Simulation summary

Compound  Space group  System  Theory  Remark  Result
BN  F-43m  Si on B's site next to Si on B's site, charge +1, spin 1/2, about C2v symmetry, nucleus: N with 4 B at 1.57 to 1.59 Å, 2.98 Å from the atom with the most spin, mean of 2 alike  DD-PBE0 on HSE06 geometries  -  isotropic ¹⁴N hyperfine coupling a 9.54 MHz; axial ¹⁴N hyperfine coupling b (A∥ = a + 2b) 0.21 MHz; quadrupole coupling eQVzz/h of ¹⁴N 0.32 MHz; net spin on the atom (in its Voronoi cell) 0.003 electrons
the reaction MoCp(CO)2(NO)* + H* → Mo(CO)2(NO)* + CpH* on Mo(321) precovered with 10.8 H per nm²  -  1.67 nm² cell  r2SCAN+rVV10//rev-vdW-DF2  the same calculation in rev-vdW-DF2 missed its lab check on clean surfaces' barriers; an adsorbed state may be short-lived; the layer rearranges into a higher form than its reference, and a lower one may exist; only an estimate, as no saddle converged; further bonds break past the saddle  activation barrier from the separately adsorbed reactants 2.82 eV
vitreous ZrO₂  -  reaction Zr-O + HBr → Zr-Br + H-O of one molecule with one Zr-O bond, one site chosen for a low-lying TS, d(Zr–O) = 1.96 Å, ∠Zr–O–Zr = 146°, 6 O on the attacked Zr, 2 Zr on the leaving O  PBE0-D3(BJ) on r2SCAN+rVV10 geometries  barely checked against measurements; a learned potential made the glass; other bonds change too; probably about 0.2 eV too low, to judge by coupled cluster on molecules; the search is unsure in glasses with a metal; next to no barrier is left with zero-point energy  activation barrier (from the molecule's lowest state beside the bond) 0.07 eV
Si (silicon)  Fd3̄m, no. 227  interstitial Hf at the 90° Shockley partial, Burgers vector 1/6⟨112⟩, line along ⟨110⟩, glide plane (111), core structure: glide set, with the single-period reconstruction, one defect per 15.4 Å of line  DFT-r2SCAN  -  distance from Hf to its nearest atom (in the bulk, charge +1) 2.51 Å; Löwdin charge of Hf (in the bulk, charge +1) 0.06 e; Hirshfeld moment of Hf (in the bulk, charge +1) 0.80 μB
amorphous In-Ga oxide (In:Ga = 1:2)  -  Ga atom (bonded to 4 O; 3.59 Å from the defect) at interstitial H (charge -1; as H on metal; nearest metals In at 1.7 Å, In at 2.3 Å, Ga at 3.0 Å, In at 3.1 Å and Ga at 3.1 Å)  HSE06 on r2SCAN geometries  such values missed their lab check; a learned potential made the glass; usually not the lowest form at this charge  quadrupole coupling C_Q of ⁷¹Ga 16.0 MHz
3C-gallium phosphide  -  P-site N adjacent to Ga-site Mg, charge -1, C3v symmetry, local vibrational mode: the 3rd highest of 3, in a phonon gap  RPBE at r2SCAN's lattice  its lab check passed, but had no case like this  harmonic wavenumber (64-site cell, one k-point) 269 cm-1
α-quartz SiO₂(0001) surface with 9.7 geminal OH groups per nm²  -  etch step (*O)2SiCl2 + HCl(g) → (*O)SiCl3 + *OH (HCl breaking the Si-O back bond), 1.44 nm² surface cell  HSE06-D3(BJ)//r2SCAN+rVV10 with a CCSD(T) cluster correction  r2SCAN+rVV10 missed its lab check on barriers  activation barrier (from the adsorbed state) 1.89 eV; transition-state energy (relative to the separated reactants) 1.64 eV; reverse barrier 0.61 eV; overall barrier (largest rise from any state to a later one) 1.89 eV
RuO₂ (ruthenium dioxide)  P4₂/mnm, no. 136  N trapped at a vacancy of O, N adjacent to 3 Ru  DFT-r2SCAN  run without spin, though r2SCAN would give the crystal moments  Bader charge of N -0.81 e; Bader volume of N 10.2 Å³
wet-etch step in which aqueous F⁻ breaks the Si-H bond on silicon (modeled as the cluster SiH(SiH₃)(OH)-H)  -  with 3 extra explicit water molecules and 1 M etchant, via an associative route  PBE0-D3(BJ)/SMD//B3LYP-D4  this method missed its lab check; no saddle was found, so a constrained structure stands in for it  Gibbs energy of the first transition state relative to the separated reactants (Si-F forms, 25 °C) 49.2 kJ/mol
polar orthorhombic ZrO₂ (S.G. 29, Pca21), 3.12% O site vacancies, uncompensated  -  (111) film, 0% biaxial strain, Zr₃₂O₆₂ supercell, uniform switching with O crossing the cation planes via Pbcm  DFT-PBEsol  not checked against measurements  switching barrier 120.2 meV per formula unit; energy of the reversed state relative to the start, with the dopants left in place 2.4 meV per formula unit; spontaneous polarization (half the charge switched along c) 64.1 μC/cm²
pyridine adsorbed on GaN(0001), with H on three in four of the top Ga atoms  -  associative (non-dissociative) adsorption at 0.95 nm⁻²  r2SCAN+rVV10  the slab has an unscreened polarization field; at best metastable, as a reacted form is lower in r2SCAN+rVV10; a bond of the surface opens  net Bader charge on the adsorbate 0.12 e; vacuum level shift on adsorption -1.71 eV
amorphous In-Zn-O with In:Zn = 2:1  -  In atom (with a share of the trapped electrons; neighbours O at 2.11, 2.14, 2.17 and 2.19 Å; nearest metal In at 2.92 Å; 4.39 Å from the defect) at interstitial H (charge -1; as a hydroxyl; nearest metals Zn at 2.5 Å, Zn at 2.6 Å, Zn at 2.6 Å, In at 2.7 Å and In at 2.8 Å)  LAK ΔSCF on r2SCAN geometries  not checked against measurements; a learned potential made the glass; it may ionize in a larger cell; metals trap two of the electrons, and in HSE06 such forms are almost never as stable as charge +1; without the cell's charged background, about 0.2 eV higher per unit of positive charge  core-level In 3d binding-energy shift (relative to its element's mean in the defect-free film) -0.22 eV
gaseous IrH(C2H4)(CH3)Cp  -  -  ωB97X-D3(BJ)  -  dipole moment 2.13 D
inward diffusion of C at the Al-terminated NiAl(100) surface  -  1.5 C atoms/nm², from its most stable site on the surface to that up to 2.15 Å deep  BEEF-vdW + harmonic transition-state theory on rescaled rev-vdW-DF2 geometries and vibrations  not checked against measurements; the saddle leads to a state with a displaced host atom  log10 of the rate constant in s⁻¹ (200 °C) -10.1; log10 of the rate constant in s⁻¹ (300 °C) -6.0; log10 of the rate constant in s⁻¹ (400 °C) -3.1
interstitial Cr in amorphous Si₃N₄  -  in charge state +3, EF = (E_VBM + E_CBM)/2, averaged over the most favourable site per cell  DFT-r2SCAN  not checked against measurements; a learned potential made the glass; the guest binds to a flaw of the glass in some cells; the glass settled further in some cells  solution energy (against bulk Cr) 2.39 eV; solution energy (against a free Cr atom) -1.10 eV
the fourth transition state in the aqueous oxidation of the Ge-Sn bond of GeF3-SnH3 (a cluster model of GeSn) by H2O2  -  3 further explicit waters, etchant at 1 mol/L, multistep oxidation; at this point: Ge-O forms and O-O breaks  B3LYP-D4/C-PCM  -  Ge-Sn distance (bond to the leaving group) 4.599 Å; magnitude of the imaginary frequency 474 cm-1; Ge-O distance (forming bond) 2.289 Å; angle between the forming bond and the bond to the leaving group 33 degrees